Computed values

formula	symmetry	case	functional	remark	maximum zone-center phonon frequency (no LO-TO splitting) [cm^-1]
GeGaSbS₄	I4̄m2, No. 119	-	MACE-MPA-0 (machine-learned potential)	without LO-TO splitting	268
Al₄As₃Sb	R3m, No. 160	-	DFT (PBE)	without LO-TO splitting	366
Fe3PtPd4	P4/mmm	-	MACE-MPA-0 (machine-learned potential)	without LO-TO splitting	214
C15 ThRu₂	-	-	DFT (PBEsol)	without LO-TO splitting	254
Ni₄AuCuSn₂ intermetallic	R3̄m, No. 166	-	PET-OMat-S (machine-learned potential)	without LO-TO splitting	210
palladium ditelluride	P3̄m1, No. 164	at 4 GPa	DFT (PBEsol)	without LO-TO splitting	191
titanium platinum germanide (Ti₃PtGe₄)	Pm, No. 6	-	PET-OMAD-S (machine-learned potential)	without LO-TO splitting	309
scandium indium aluminum nitride (Sc₂In₃Al₃N₈)	Cmm2, No. 35	-	DFT-LDA	without LO-TO splitting	708
Ti3V3Al2C4	P-3m1	-	SevenNet-l3i5 (machine-learned potential)	without LO-TO splitting	711
SrMgSeTe	R3m	-	PET-OMat-S (machine-learned potential)	without LO-TO splitting	228
potassium bismuth zirconium oxide (KBiZr₂O₆)	Pmm2, No. 25	-	MACE-MPA-0 (machine-learned potential)	without LO-TO splitting	716
lanthanum ruthenium silicide (LaRu₃Si₂)	P6/mmm, No. 191	+3% uniaxial strain along [0001]	MACE-MPA-0 (machine-learned potential)	without LO-TO splitting	363
CsCl-type YZn	-	-	optB86b-vdW	without LO-TO splitting	145
platinum ditelluride	-	2D form	DFT (PBEsol)	without LO-TO splitting	183
MoRe₃ intermetallic	Pmm2, No. 25	-	DFT (PBEsol)	without LO-TO splitting	237
tin silicide (Sn₃Si₂)	R3m, No. 160	-	PET-OMat-S (machine-learned potential)	without LO-TO splitting	432